{"formula": "Al9O12(NO2)F2", "sg": "P-1", "xc": "r2SCAN+rVV10", "calculated band gap [eV]": 3.30}
{"formula": "HgGaGeSi4As3", "sg": "P1", "xc": "G0W0 with spin-orbit coupling", "calculated band gap [eV]": 1.32}
{"formula": "Rb2In2TeS3", "sg": "C2/c", "xc": "HSE06 hybrid DFT", "calculated band gap [eV]": 2.64}
{"formula": "KAgGaAlO4", "sg": "P21", "xc": "HSE06 hybrid DFT", "calculated band gap [eV]": 3.12}
{"formula": "Cu2MnSnO4", "sg": "P2/m", "xc": "r2SCAN meta-GGA", "calculated band gap [eV]": 0.27}
{"formula": "Mg17HgSi9", "sg": "P31m", "xc": "HSE06 hybrid DFT", "calculated band gap [eV]": 0.31}
{"formula": "Tl3NbSe4", "sg": "I-43m", "xc": "HSE06 hybrid DFT", "calculated band gap [eV]": 2.61}
{"formula": "LiZnSi3N5", "sg": "P21", "xc": "HSE06 hybrid DFT", "calculated band gap [eV]": 5.01}
{"formula": "GdScRuB6", "sg": "Pbam", "xc": "HSE06 hybrid DFT", "calculated band gap [eV]": 0.00}
{"formula": "Pt4Te3Se", "sg": "R3m", "xc": "r2SCAN+D4", "calculated band gap [eV]": 0.00}
{"formula": "Na3Sc2Se3", "sg": "R-3m", "xc": "r2SCAN meta-GGA", "calculated band gap [eV]": 0.00}
{"formula": "ZnAl2SnSb4", "sg": "I-4", "xc": "r2SCAN meta-GGA", "calculated band gap [eV]": 0.53}
{"formula": "Na2YScS4", "sg": "R-3m", "xc": "HSE06 hybrid DFT", "calculated band gap [eV]": 2.97}
{"formula": "CsGaP2", "sg": "P21", "xc": "HSE06 hybrid DFT", "calculated band gap [eV]": 2.46}
{"formula": "Sc3NiAl3Ge2", "sg": "P-62m", "xc": "r2SCAN meta-GGA", "calculated band gap [eV]": 0.00}
{"formula": "CaLaTiWO6", "sg": "Pc", "xc": "r2SCAN+U", "calculated band gap [eV]": 1.37}
{"formula": "GaSiCN", "sg": "P3m1", "xc": "DD-r2SCANH with spin-orbit coupling", "calculated band gap [eV]": 4.52}
{"formula": "Tl2In10Sn3Te19", "sg": "C2", "xc": "HSE06 hybrid DFT", "calculated band gap [eV]": 1.53}
{"formula": "alpha-sodium aluminate", "xc": "DD-RSH-CAM", "calculated band gap [eV]": 9.13}
{"formula": "BN", "sg": "P63/mmc", "xc": "an optimally tuned hybrid", "calculated band gap [eV]": 6.24, "experimental value": "band gap = 5.96 eV (hexagonal, indirect)"}
{"formula": "Zr4C3Br2", "sg": "P-3m1", "xc": "r2SCAN meta-GGA", "calculated band gap [eV]": 0.00}
{"formula": "Cs2PbGe", "sg": "R3", "xc": "r2SCAN meta-GGA", "calculated band gap [eV]": 1.36}
{"formula": "Nb6V3O11", "sg": "P-3m1", "xc": "r2SCAN meta-GGA", "calculated band gap [eV]": 0.66}
{"formula": "Ba5PdHf4O14", "sg": "P4/m", "xc": "HSE06 hybrid DFT", "calculated band gap [eV]": 4.27}